Calculated properties

Crystal  Space group  Case  Method  Remark  Conduction-band effective mass [m₀]  measured
C30H18  C2/c  at 4 GPa  rVV10  -  0.86  -
1T-PtS2  P-3m1  -  r²SCAN+D3(BJ)  -  0.30  -
KO3Ta  Pnma  at 3 GPa  GLLB-SC  -  1.32  KO3Ta (Pm-3m): electron mass 0.5 m_e (density-of-states, degenerate n-type, Schottky barrier tunnelling)
monoclinic benzene (C6H6)  P2_1/c  (001) plane strained biaxially by -1.5%  PBEsol+D3(BJ)  -  1.58  -
C10H9N3  P-1  at 2 GPa  rVV10  doubtful  6.95  -
beta-Li3O4Ta  C2/c  uniaxial [001] strain of +2%, laterally clamped  DFT (r2SCAN)  doubtful  1.69  -
Ba2ClKO6  R-3m  -  DFT (PBEsol)  -  0.64  -
C6H6Te6  P21/c  -  r²SCAN+D3(BJ)  doubtful  2.07  -
C7H6N4Se  P-1  -  r²SCAN+D3(BJ)  doubtful  4.71  -
GeO4Sc2  R-3m  at 1.5 GPa  DFT (r2SCAN)  -  0.62  -
C3H12InN  R3m  -  SCAN+rVV10  doubtful: it relaxed to a cell whose proportions differ from the given one's by over 8%  2.97  -
C2H6Hg2O6S2  C2/c  at 1.5 GPa  DFT (LDA)  -  0.59  -
chalcopyrite CdSiAs2  I-42d  -2% uniaxial strain along [001]  hybrid DFT (HSE06)  -  0.09  -
Hf4ZrSe10  -  sheet, +1.5% biaxial strain in its plane  DFT (r2SCAN)  doubtful  0.42  -
C22H12N2O2S  P-1  at 1 GPa  rVV10  doubtful  4.60  -
SnCl2F  I4/mmm  at 6 GPa  DFT (PBEsol)  doubtful: the gap is so narrow that the bands may be inverted  0.21  -
Li4CuCl5  R3m  -  MGGAC  -  0.58  -
Pb3SSe2  C2/c  -  DFT (r2SCAN)  doubtful  0.16  -
Br8C10N2  P2_1/c  -  DFT (LDA)  -  2.34  -
C10H8I2N2Pt  C2/c  at 2 GPa  TM  doubtful  2.49  -
Cl5Sb  P6_3/mmc  at 1 GPa  PBEsol+D3(BJ)  -  0.43  -
PtS6SnZr  P3m1  -  MVS  -  0.67  -
Mg3Hg2SeTe4  R3m  -1% biaxial strain in the (0001) plane  DFT (PBEsol)  -  0.06  -
2H-WTe2  P63/mmc  at 3 GPa  LAK  -  0.40  -
C15H10O2  P-1  -  HSE06+D3  doubtful  3.57  -
ScSbY2O6  R3  -  DFT (PBEsol)  doubtful  2.78  -
O2Ti-B  -  strained +6.75% in shear between [001] and [010]  DFT (LDA)  -  1.96  unstrained O2Ti (anatase, I41/amd): electron mass 1 m_e (single crystal)
Sr3CaS4  P4/mmm  -  DFT (r2SCAN)  doubtful  0.42  -
Ag2RbTe2Tl  P-3m1  -  TASK  -  0.13  -
BIn2N4Sc  R3m  -  DFT (r2SCAN)  -  0.16  -
BeCdSe2  I-42d  -  GLLB-SC  -  0.19  -
AgLuO2  P6_3/mmc  strained +2.25% in shear between [0001] and [1-100]  DFT (PBEsol)  -  0.50  -